Calculated properties

DFT (LDA) predicts that 6H-silicon carbide (relaxed from P63mc polymorph 2) (remark: doubtful: it includes the strain energy of another functional's geometry) has an E − E(P3m1) of -0.11 meV per atom.